Simulation summary

r²SCAN+U predicts that the VBaTeO$_{6}$ (10-12) surface (space group P-31c) has an adsorption energy of atomic hydrogen on a surface anion of -1.34 eV. DFT (r2SCAN) predicts that the (101) facet of barium cobalt oxide (Ba$_{3}$CoO$_{5}$) (space group I4/mcm) has an adsorption energy of atomic hydrogen on a surface anion of -2.25 eV. r²SCAN+U predicts that the (010) facet of calcium vanadium oxide (CaV$_{4}$O$_{10}$) (space group Pmm2) has an adsorption energy of atomic hydrogen on a surface anion of -0.88 eV. r²SCAN+U predicts that the (01-12) surface of Al4V2O9 (space group P-3c1) has an adsorption energy of atomic hydrogen on a surface anion of -0.03 eV. r²SCAN+U predicts that the (100) surface of Ca2BiCrO6 (space group Cmc21) (on: anion) has an adsorption energy of atomic hydrogen on a surface anion of -0.66 eV. DFT (r2SCAN) predicts that the (100) surface of BaSrHf2O6 (space group Fm-3m) has an adsorption energy of atomic hydrogen on a surface anion of 1.29 eV. DFT (r2SCAN) predicts that the (010) surface of Sr2PbO4 (space group Pbam) (on: anion) has an adsorption energy of atomic hydrogen on a surface anion of -1.82 eV. r²SCAN+U predicts that the (201) surface of TiV2O4 (space group Cmmm) (on: anion) has an adsorption energy of atomic hydrogen on a surface anion of 0.68 eV. r²SCAN+U predicts that the (01-18) facet of barium manganese titanium oxide (Ba$_{2}$MnTiO$_{6}$) (space group R-3m) has an adsorption energy of atomic hydrogen on a surface anion of -2.25 eV. r²SCAN+U predicts that the (100) facet of barium titanium oxide (Ba$_{3}$Ti$_{3}$O$_{8}$) (space group P-1) has an adsorption energy of atomic hydrogen on a surface anion of 0.25 eV. r²SCAN+U gives the (10-1) facet of lanthanum vanadium oxide (La$_{5}$V$_{2}$O$_{12}$) (space group C2) an adsorption energy of atomic hydrogen on a surface anion of -0.65 eV. r²SCAN+U gives the Mg$_{3}$Co$_{3}$As$_{4}$O$_{16}$ (001) surface (space group P-1) (on: anion) an adsorption energy of atomic hydrogen on a surface anion of -0.51 eV. DFT (r2SCAN) gives the (012) facet of radium vanadium oxide (RaV$_{2}$O$_{6}$) (space group Pnma) an adsorption energy of atomic hydrogen on a surface anion of -0.47 eV. r²SCAN+U gives the (130) surface of Cu3VO6 (space group Cmc21) an adsorption energy of atomic hydrogen on a surface anion of -1.41 eV. DFT (r2SCAN) gives the (11-20) facet of magnesium scandium tantalum oxide (Mg$_{2}$ScTaO$_{6}$) (space group R3) (on: anion) an adsorption energy of atomic hydrogen on a surface anion of 0.37 eV. r²SCAN+U gives the (100) facet of nickel orthogermanate (Ni$_{2}$GeO$_{4}$) (space group Fd-3m) an adsorption energy of atomic hydrogen on a surface anion of -0.02 eV. r²SCAN+U predicts that the (001) facet of barium vanadium oxide (Ba$_{2}$VO$_{4}$) (space group P2$_{1}$/c) has an adsorption energy of atomic hydrogen on a surface anion of 0.45 eV. r²SCAN+U gives the (100) facet of jacobsite (manganous ferrite) an adsorption energy of atomic hydrogen on a surface anion of -1.18 eV. DFT (r2SCAN) predicts that the (010) facet of distrontium cerium oxide (Sr$_{2}$CeO$_{4}$) (space group Pbam) (on: anion) has an adsorption energy of atomic hydrogen on a surface anion of -0.01 eV. DFT (r2SCAN) gives the (100) facet of magnesium manganese oxide (Mg$_{6}$MnO$_{8}$) (space group Fm-3m) an adsorption energy of atomic hydrogen on a surface anion of -0.50 eV. r²SCAN+U gives the (01-12) facet of manganese tantalum oxide (Mn$_{4}$Ta$_{2}$O$_{9}$) (space group P-3c1) (on: anion) an adsorption energy of atomic hydrogen on a surface anion of -0.24 eV. r²SCAN+U gives the (021) facet of nickel platinum oxide (NiPt$_{3}$O$_{6}$) (space group Cmmm) an adsorption energy of atomic hydrogen on a surface anion of -1.32 eV. DFT (r2SCAN) predicts that the wolframite-type magnesium wolframate (010) surface has an adsorption energy of atomic hydrogen on a surface anion of 0.65 eV. r²SCAN+U predicts that the (111) facet of scandium titanium oxide (Sc$_{2}$Ti$_{2}$O$_{7}$) (space group C2/m) has an adsorption energy of atomic hydrogen on a surface anion of 0.25 eV. r²SCAN+U predicts that the (100) surface of MnCr2O4 (space group Fd-3m) has an adsorption energy of atomic hydrogen on a surface anion of 0.26 eV. r²SCAN+U gives the (0001) facet of lanthanum magnesium molybdenum oxide (La$_{4}$MgMo$_{2}$O$_{12}$) (space group R-3) (on: anion) an adsorption energy of atomic hydrogen on a surface anion of -0.48 eV. r²SCAN+U predicts that the alpha-manganese(II) orthogermanate (100) surface has an adsorption energy of atomic hydrogen on a surface anion of 0.85 eV. DFT (r2SCAN) predicts that the (0001) surface of La6WO12 (space group R-3) has an adsorption energy of atomic hydrogen on a surface anion of 0.49 eV. r²SCAN+U gives the orthorhombic chromium(III) molybdate (100) surface an adsorption energy of atomic hydrogen on a surface anion of -0.10 eV. r²SCAN+U predicts that the (100) surface of Fe2GeO4 (space group Pnma) (on: anion) has an adsorption energy of atomic hydrogen on a surface anion of 1.14 eV. r²SCAN+U gives the Fe$_{3}$BO$_{6}$ (211) surface (space group Pnma) an adsorption energy of atomic hydrogen on a surface anion of -1.44 eV. r²SCAN+U gives the (31-2) facet of magnesium vanadium oxide (Mg$_{4}$VO$_{5}$) (space group C2/m) (on: anion) an adsorption energy of atomic hydrogen on a surface anion of 1.77 eV.